Q: What does spin-polarised G0W0@HSE06 give for AgNb2F12 (P-1) (start: HSE06)?
A: The separation between the conduction band edge and the lowest unoccupied d level in G₀W₀ starting from HSE06 is 0.00 eV.